r2SCAN meta-GGA gives Cu in hcp Ru at the symmetric tilt grain boundary with boundary plane (11-24) and rotation axis [1-100] (one segregated atom for every 0.65 nm² of boundary) (remark: this method missed its lab check) a segregation energy from a substitutional site in bulk Ru (negative if bound) (most stable site) of -0.60 eV.